DFT results

CuPt8 (space group No. 139)
functional: MS1
density of states within about 0.4 eV of the Fermi energy: 1.237 states/eV per atom

Ta4W8PS19Se4 (space group P1)
functional: r2SCAN+D3(BJ)
lattice parameter along the a axis: 9.110 Å
cell parameter along the b axis: 9.124 Å
lattice constant c: 10.19 Å

C2NH8Br (space group P21/m), Se substituting for Br, 1 in 4
functional: GW (G₀W₀@r2SCAN)
computed largest spacing between adjacent energy levels near the Fermi level: 3.322 eV
computed E_LUMO − E_HOMO: 3.153 eV

CoCu3Ni3 (space group No. 8)
functional: PBEsol
lattice parameter along the a axis: 4.291 Å
cell parameter along the b axis: 2.476 Å
lattice constant c: 14.33 Å
ρ: 9.331 g/cc
average distance from each atom to its closest neighbor: 2.453 Å
Co–neighbour distance averaged over the 12 closest atoms: 2.476 Å

(010) GaNiV4 surface (space group No. 65), film 6.2 angstroms in thickness
functional: r2SCAN
workfunction: 5.18 eV

(110) Co2Ga3V surface (space group No. 123), film 7.9 angstroms in thickness
functional: PBEsol
γ_surf: 1.78 J m-2

BaN3W (space group No. 1), carbon dopant on a nitrogen site (C_{N}) (site 6 of 6), doped with 16.7% carbon
functional: optB86b-vdW
remark: doubtful: the moment doesn't fit the electron count, so bands are partly filled on this k-mesh
cell spin magnetic moment: 0.862 μ_B
maximum local spin moment: 0.120 μ_B

Al5Cd7Mn2 (space group No. 5)
functional: PET-OMat-S (machine-learned potential)
highest Γ-point phonon frequency of the simulation cell: 291.1 cm^-1
Poisson's ratio νH in the Hill approximation: 0.406
isotropic aggregate VP: 3.261 km s⁻¹
S-wave velocity of the polycrystalline material: 1.296 km s⁻¹
Debye temperature from elastic constants: 163.7 K

BiSb5Sr8 (space group No. 82), neutral interstitial oxygen atom (O_{i}), supercell size: 28 atoms
functional: optB88-vdW
density of states within about 0.4 eV of the Fermi energy: 0.564 states/eV per atom

(11-20) BaPPd surface (space group No. 194), film 4.2 angstroms in thickness
functional: r2SCAN
density of states within about 0.2 eV of the Fermi energy: 0.807 states/eV per atom

Pt8Ni (space group I4/mmm), (001) surface, 7.7 Å film
functional: HSE06
workfunction: 5.49 eV

bismuth platinate pyrochlore, chromium dopant on a platinum site (Cr_{Pt}), 1 in every 8 substituted
functional: r2SCAN+rVV10
remark: doubtful: the moment doesn't fit the electron count, so bands are partly filled on this k-mesh
cell spin magnetic moment: 2.113 μ_B
maximum local spin moment: 2.318 μ_B

BS5Y6 (space group No. 12)
functional: PBEsol
remark: without LO-TO splitting
ω_max(Γ): 454 cm^-1

SrPtGa3 (space group Cmcm), (100) surface, 12.6 Å film
functional: r2SCAN
average distance from each atom to its closest neighbor: 2.633 Å
vertical distance between the film's topmost and bottommost nuclei: 12.44 Å
closest atom–atom distance: 2.430 Å

In4Ni2Sc3 (space group No. 174), gallium dopant on an indium site (Ga_{In}) (11-fold site), 1 in every 12 substituted
functional: PET-OMat-S (machine-learned potential)
substitution energy: -0.38 eV

AuCuIn (space group No. 107)
functional: r2SCAN
volume per atom: 17.1 A^3/atom

Li2NiO2, thin film exposing the (0001) face, thickness: approx. 10 Å
functional: AM05
maximum local spin moment: 1.489 μ_B

Ge3Sc (space group No. 194)
functional: PET-MAD-S 1.6 (machine-learned potential)
volume per atom: 18.4 A^3/atom

Cu3VS3Se (space group R3m), Br substituting for S, 1 in 12
functional: r2SCANh
computed largest spacing between adjacent energy levels near the Fermi level: 1.317 eV
computed E_LUMO − E_HOMO: 1.317 eV
cell spin magnetic moment: 1 μ_B
maximum local spin moment: 1.046 μ_B

Au2GaY3 (space group No. 123)
functional: PBEsol
formation energy from the elements: -0.79 eV per atom

PbZrO3 (lead zirconate) (space group No. 167)
functional: MACE-MPA-0 (machine-learned potential)
formation energy from the elements: -2.58 eV per atom

C4Ge3Si (space group No. 6), neutral carbon vacancy defect (v_{C}) (site 1 of 4), supercell size: 32 atoms
functional: SOGGA
density of states within about 0.4 eV of the Fermi energy: 0.276 states/eV per atom

YCuAl (space group P31m), Pb substituting for Al, 1 in 9
functional: TM
density of states within about 0.4 eV of the Fermi energy: 0.548 states/eV per atom

V5Ir (space group Cmmm), (010) surface, 18.7 Å film
functional: PBEsol
density of states within about 0.2 eV of the Fermi energy: 0.970 states/eV per atom

GeHf2SiV2 (space group No. 63)
functional: SOGGA
density of states within about 0.4 eV of the Fermi energy: 0.582 states/eV per atom

IrSn (space group No. 164), silicon dopant on a tin site (Si_{Sn}), 1 in every 18 substituted
functional: r2SCAN
substitution energy: -0.74 eV

Sr2SnO4 (strontium orthostannate) (space group No. 138), ruthenium dopant on a tin site (Ru_{Sn}), 1 in every 4 substituted
functional: TPSSh
computed E_LUMO − E_HOMO: 1.250 eV
cell spin magnetic moment: 2 μ_B
maximum local spin moment: 1.452 μ_B

Nb3Pt12Ta (space group No. 42)
functional: r2SCAN
density of states within about 0.4 eV of the Fermi energy: 0.541 states/eV per atom
energy relative to the composition-weighted average of TaPt3 and NbPt3 in their Pmmn forms: -0.149 meV per atom

(110) Cu2GaZr surface (space group No. 225), film 8.7 angstroms in thickness
functional: PBEsol
γ_surf: 1.79 J m-2

Hf3Pd4Ge2Si2 (space group C2/m), neutral Si-on-Pd antisite, 33-atom cell, from the pure elements
functional: r2SCAN
E_f: 2.32 eV

(101) Au5La4Y surface (space group No. 123), film 14.4 angstroms in thickness
functional: r2SCAN
workfunction: 3.27 eV

AgSbSn (space group No. 61)
functional: optPBE-vdW
remark: doubtful: it includes the strain energy of another functional's geometry
formation energy from the elements: 0.11 eV per atom